{"formula": "β-Si3N4", "sg": "P63/m", "case": "defect pair of Si-site C and Si-site C, most favourable atomic arrangement for each defect charge", "xc": "r²SCAN", "remark": "not checked against measurements", "relaxation volume of the defect with charge +1, electron chemical potential at the VBM [Å^3]": -15.1, "ΔV_rel (q = +1, E_F = E_C) [Å^3]": -12.8}
{"formula": "TiSi2(001) (Strukturbericht C54, clean surface)", "case": "Cl atom (bonded to Mo, and to Ti of the surface; one of 4 alike) of intact adsorbed MoCl5, adsorbed at a surface density of 0.64 × 10¹⁴ per cm²", "xc": "RPBE ΔSCF on r2SCAN+rVV10 geometries", "remark": "its lab check passed, but had no case like this; the thin slab distorts; the surface is metastable, as it has a lower form; at best metastable, as a reacted form is lower", "Cl 2p3/2 binding energy (referenced to the Fermi level, calibrated to one measured line) [eV]": 198.56}
{"formula": "TiAl3", "sg": "I4/mmm", "case": "vacancy-mediated Mn diffusion, initial Mn substitution on the Al sublattice with an Al vacancy, most stable pair places Mn on a Ti site, chemical-potential bounds set by the pure elements or zero vacancy formation energy, no other compounds considered", "xc": "RPBE on r2SCAN geometries", "remark": "the same calculation in r2SCAN missed its lab check; a lower, disordered structure isn't counted; an upper bound; diffusion in real samples may be far faster", "diffusion activation energy at the equilibrium vacancy concentration under Ti-rich conditions [eV]": 2.52, "diffusion activation energy at the equilibrium vacancy concentration under Al-rich conditions [eV]": 3.04}
{"formula": "zinc-blende GaP", "case": "defect pair of a P monovacancy and P-site N, charge -1, C1 symmetry, local vibrational mode: the 3rd highest of 3", "xc": "r²SCAN", "Δω_harm (¹⁴N → ¹⁵N at the defect N) [1/cm]": -12.4}
{"formula": "InSb (F-43m) with Si on 6.25% of the In sites (9.0×10²⁰ cm⁻³)", "case": "periodic array of neutral dopants, at the undoped r2SCAN+rVV10 lattice, no spin-orbit coupling", "xc": "r²SCAN", "remark": "not checked against measurements; the Fermi level is uncertain; the doped cell's gap is inverted; the sampled k-points may miss some valleys", "E_F − E_CBM [eV]": 1.088}
{"formula": "BAs (F-43m) with O on 3.12% of the As sites (1.1×10²¹ cm⁻³)", "case": "periodic array of neutral dopants, at the undoped r2SCAN lattice, second-lowest competing form, site symmetry -43m", "xc": "r²SCAN", "remark": "not checked against measurements", "energy relative to the favoured configuration with site symmetry mm2 [eV]": 1.13, "average bond length around O [Å]": 1.930, "O offset from the regular lattice position [Å]": 0.00, "magnetic moment per dopant atom [μB]": 0.92}
{"formula": "near-surface N diffusion into the Al-terminated NiAl(100) slab", "case": "1.5 N atoms per nm², from the lowest-energy adsorption site to the lowest-energy subsurface site at depth ≤ 2.15 Å", "xc": "rev-vdW-DF2 + harmonic transition-state theory", "remark": "not checked against measurements", "common logarithm of the first-order rate constant (s⁻¹) at 200 °C": -10.4, "common logarithm of the first-order rate constant (s⁻¹) at 300 °C": -6.4, "common logarithm of the first-order rate constant (s⁻¹) at 400 °C": -3.5}
{"formula": "Ta2AlC", "sg": "P63/mmc", "case": "N trapped at a vacancy of Ta, N next to 3 Al and 1 Ta", "xc": "r²SCAN", "q_Bader(N) [e]": -2.24, "Bader atomic volume of nitrogen [Å^3]": 15.4}
{"formula": "amorphous In-Ga oxide (In:Ga = 2:1)", "case": "O atom (bonded to 3 In and 1 Ga; 3.77 Å from the defect) at an O vacancy (charge 0; the missing O was bonded to 3 In and 1 Ga; nearest metals In at 2.0 Å, In at 2.1 Å, In at 2.1 Å, Ga at 2.3 Å and Ga at 4.0 Å)", "xc": "LAK on r2SCAN geometries", "remark": "such values missed their lab check; a learned potential made the glass; it may ionize in a larger cell", "¹⁷O C_Q [MHz]": 2.51}
{"formula": "bare Co(0001)", "case": "surface Co atom (bonded to 9 Co, and to Ge of the adsorbate; level with the adsorbate-free surface's top heavy atom; one of 2 alike) beside reacted GeCl4 (split into Ge (on Co) and 4 × Cl (on Co)), coverage 1.19 per nm²", "xc": "r2SCAN ΔSCF on r2SCAN+rVV10 geometries", "remark": "its lab check passed, but had no case like this; its calibration, in a metal, may not carry over; other products may be lower; about the mean of a spin-split line", "Co 2p3/2 binding energy (referenced to the Fermi level, calibrated to one measured line) [eV]": 778.36}
{"formula": "monoclinic HfO2", "case": "defect pair of Hf-site Lu and O-site C, charge +2, spin 1/2, on the O site with 3 Hf at a mean 2.08 Å, about C1 symmetry, nucleus: Lu with 6 O at 2.13 to 2.28 Å and 1 C at 2.65 Å, part of the defect, 2.65 Å from the atom with the most spin", "xc": "r2SCAN on HSE06 geometries", "site spin magnetisation (Voronoi-cell integration) [electrons]": 0.000}
{"formula": "amorphous In-Ga-Zn-O (In:Ga:Zn = 2:1:2)", "case": "In atom (bonded to 6 O at 2.14 to 2.41 Å), defect-free quenched configuration #6", "xc": "LAK on r2SCAN geometries", "remark": "such values missed their lab check, which had only other elements; a learned potential made the glass", "¹¹⁵In nuclear quadrupole coupling constant (C_Q) [MHz]": -140}
{"formula": "bare TiN(100) slab", "case": "one impact of a neutral 25 eV Xe atom, incident along the normal, aimed at a point 0.1 Å from the highest Ti atom, on a line that passes 0.10 Å from Ti 0.2 Å below the top and 0.10 Å from N 2.2 Å below the top, slab at 0 K, at the moment of the greatest force on the projectile", "xc": "RPBE on r2SCAN geometries", "remark": "not checked against measurements; one trajectory, not a mean", "E_pot relative to the resting slab plus the isolated projectile [eV]": 10.54}
{"formula": "the reaction Hf(Cp)* → Hf* + (Cp)* on Si-terminated HfSi(210) (axes b < c < a)", "xc": "r2SCAN+rVV10//rev-vdW-DF2", "remark": "the same calculation in rev-vdW-DF2 missed its lab check; a much lower path may exist", "activation energy from the adsorbed reactant [eV]": 2.36}
{"formula": "H-terminated Si(110) (one H per surface Si atom)", "case": "etch step (*Si)(*SiH)SiI2 + I2(g) → (*Si)SiI3 + *SiHI (I2 breaking the Si-Si chain bond; once the site has reacted with 1 HI), simulation box with 1.25 nm² in-plane area", "xc": "HSE06-D3(BJ)//r2SCAN+rVV10", "remark": "not checked against measurements; other bonds change too", "ΔE (separated reactants → product) [eV]": -2.64}
{"formula": "S-covered Ag(111) at a coverage of 6.9 S atoms/nm², starting from the clean surface", "case": "periodic surface cell, 0.86 nm² in area", "xc": "RPBE//r2SCAN+rVV10", "remark": "a rebuilt layer, which a real surface needn't reach; r2SCAN+rVV10 missed its lab check on level shifts", "work function Φ [eV]": 4.72, "change in work function from the unmodified surface [eV]": 0.46}